Calculated properties

We ran GGA-PBE on Co$_{2}$Ni$_{3}$CuAl$_{6}$ in Cm ([001] axis strained uniaxially by -1.5%) and found that its a is 12.12 Å, its lattice constant b is 4.126 Å, its lattice constant c is 6.968 Å, its crystal density is 5.959 g/cc, its mean NN distance is 2.461 Å and its min. Cu–1NN distance is 2.479 Å.

When Hf$_{2}$Zr$_{2}$C$_{3}$N in R$\bar{3}$m (ε$_{biax}$ = -0.5% in the (0001) plane) is calculated with r²SCAN, the a is 3.270 Å, the lattice constant c is 32.28 Å, the crystal density is 9.820 g/cc, the mean NN distance is 2.283 Å, the min. N–1NN distance is 2.332 Å and the maximum first-shell bond length around nitrogen is 2.332 Å.

As measured, MnZrF6 (Fm-3m) has a = 8.17 Å (cubic, ordered ReO3 type, X-ray powder diffraction) and a density of 3.177 g/cm³ (cubic, ordered ReO3 type, X-ray density). When cubic MnZrF$_{6}$ in Fm$\bar{3}$m is calculated with GGA-PBEsol, the a is 8.211 Å, the crystal density is 3.121 g/cc and the mean NN distance is 2.022 Å.

We ran GGA-PBE on ordered Sc$_{0.5}$Al$_{0.5}$N in P3m1 (under 16 GPa pressure) and found that its a is 3.455 Å, its lattice constant c is 4.268 Å, its crystal density is 3.762 g/cc, its mean NN distance is 1.995 Å, its min. Sc–1NN distance is 1.995 Å and its maximum first-shell bond length around scandium is 2.133 Å.

When Ti$_{4}$Ni$_{3}$P$_{8}$ in P$\bar{4}$m2 (ε$_{biax}$ = -1.6% in the (001) plane) is calculated with GGA-PBE, the a is 3.427 Å, the lattice constant c is 17.16 Å, the crystal density is 5.068 g/cc, the mean NN distance is 2.372 Å, the min. Ni–1NN distance is 2.176 Å and the maximum first-shell bond length around nickel is 2.423 Å.

Measurements on YN (Fm-3m) find a = 4.877 Å (NaCl type, 296 K) and a density of 5.9 g/cm³ (cubic, theoretical (fully dense) density). When rock-salt YN in Fm-3m is calculated with GGA-PBE, the a is 4.906 Å, the crystal density is 5.790 g/cc, the mean NN distance is 2.453 Å and the shortest interatomic distance involving Y is 2.453 Å.

We ran GGA-PBE on NaSnClBr$_{2}$ in P4/mmm and found that its a is 5.854 Å, its lattice constant c is 5.507 Å, its crystal density is 2.965 g/cc and its mean NN distance is 3.076 Å.

When Nb3VC3Si in P3m1 is calculated with r²SCAN, the a is 3.134 Å, the lattice constant c is 22.53 Å, the crystal density is 6.822 g/cc, the mean NN distance is 2.226 Å, the min. C–1NN distance is 2.057 Å and the maximum first-shell bond length around carbon is 2.250 Å.

When SnReSe$_{4}$ in P$\bar{3}$m1 (under 1 GPa pressure) is calculated with rev-vdW-DF2, the a is 3.685 Å, the lattice constant c is 11.56 Å, the crystal density is 7.585 g/cc, the mean NN distance is 2.627 Å, the min. Sn–1NN distance is 2.696 Å and the maximum first-shell bond length around tin is 2.696 Å.

We ran GGA-PBE on Hf$_{8}$Al$_{2}$C$_{3}$N$_{3}$ in P$\bar{3}$m1 and found that its a is 3.252 Å, its lattice constant c is 24.91 Å, its crystal density is 11.36 g/cc and its mean NN distance is 2.362 Å.

We ran GGA-PBE on a nanosheet of GeSe and found that its a is 3.976 Å, its mean NN distance is 2.542 Å, its z$_{max}$ − z$_{min}$ of the atomic positions is 2.609 Å, its min. Se–1NN distance is 2.542 Å and its maximum first-shell bond length around selenium is 2.664 Å.

We ran PBE+U on VTeO3F in P21/m and found that its a is 4.085 Å, its lattice constant b is 6.482 Å, its lattice constant c is 6.454 Å and its lattice parameter β (conventional cell) is 92.90 degrees.

We ran r²SCAN on ordered PbGe$_{2.5}$Si$_{2.5}$ in P3m1 (ε$_{biax}$ = -0.8% in the (0001) plane) and found that its a is 4.055 Å, its lattice constant c is 20.19 Å, its crystal density is 5.302 g/cc, its mean NN distance is 2.431 Å, its min. Si–1NN distance is 2.387 Å and its maximum first-shell bond length around silicon is 2.575 Å.

We ran GGA-PBEsol on ordered In$_{0.5}$Ga$_{0.5}$N in Cm ([010] axis strained uniaxially by -1.5%) and found that its a is 22.71 Å, its lattice constant b is 3.299 Å, its lattice constant c is 5.863 Å, its crystal density is 6.652 g/cc, its mean NN distance is 1.999 Å and its min. N–1NN distance is 1.915 Å.

We ran GGA-PBEsol on Ag$_{2}$CuAl in P3m1 ([11$\bar{2}$0] axis strained uniaxially by +0.8%) and found that its a is 2.828 Å, its lattice constant c is 8.656 Å, its crystal density is 8.434 g/cc, its mean NN distance is 2.619 Å, its min. Cu–1NN distance is 2.519 Å and its maximum first-shell bond length around copper is 2.853 Å.

We ran GGA-PBEsol on CdSnPSb in R3m (under 4 GPa pressure) and found that its a is 4.267 Å, its lattice constant c is 21.24 Å, its crystal density is 5.710 g/cc, its mean NN distance is 2.561 Å, its min. P–1NN distance is 2.486 Å and its maximum first-shell bond length around phosphorus is 2.606 Å.